When In2C3N6 (#167) is calculated with DFT (r2SCAN), the mass density is 3.745 g cm⁻³, the avg. NN distance rNN is 1.402 Å, the length of lattice vector a is 6.095 Å, the lattice parameter c is 28.91 Å and the average bond length from In to its 6 closest atoms is 2.240 Å.
We ran DFT (r2SCAN) on AgSbS (C2/m) (at 6 GPa) and found that its lowest optical phonon frequency at Γ (imaginary shown as negative) is 42.50 cm^-1.